Simulation summary

Q: What does DFT (r2SCAN) give for an amorphous Al₂O₃ layer between Pt(111) electrodes (the stack's interface 2) (remark: one small model of the interface)?
A: The electrode/dielectric interfacial bond density, Pt (electrode) to Al (oxide) is 5.0 per nm², the mean length of Pt-Al bonds joining the electrode to the oxide is 2.65 Å, the electrode/dielectric interfacial bond density, Pt (electrode) to O (oxide) is 5.0 per nm² and the mean length of Pt-O bonds joining the electrode to the oxide is 2.13 Å.

Q: What does DFT (r2SCAN) give for O vacancy close to the Si(001)/HfO₂ interface (interface 2 (bottom Si(001) face against a-HfO₂), d = 6.6 Å into the HfO₂, site bonded to 3 Hf atoms) (remark: one site in one model; shallow levels aren't counted; a lower structure may be missing)?
A: The stable charge q for E_V ≤ E_F ≤ E_C of Si is 2 e.

Task: estimate the DFT-PBEsol result for He migration by the interstitial mechanism in fluorite-type CoSi2 in Fm-3m (path: the lowest for long-range travel) (remark: it may have changed its form; not checked against measurements).
Answer: E_m under [100] uniaxial stress at -1% strain (most favourable orientation) 3.195 eV

Task: estimate the HSE06 ΔSCF on r2SCAN+rVV10 geometries result for a surface O atom (bonded to Si, and to Hf of the adsorbate; 0.3 Å below the adsorbate-free surface's top heavy atom) beside the adsorbed product of the step O-HfCl3* + O → O-HfOCl2* + Cl (earlier: HfCl4 binds at O-H and loses Cl as HCl) on SiO₂(101) (α-cristobalite, single SiOH: 4.9 nm⁻²) (adsorbate coverage of 0.61 per nm²) (remark: its lab check passed, but had no case like this; the product may have lower forms).
Answer: BE(O 1s) relative to E_vac of the surface prior to adsorption (single-line experimental calibration) 537.40 eV and O 1s CLS relative to the substrate component -0.55 eV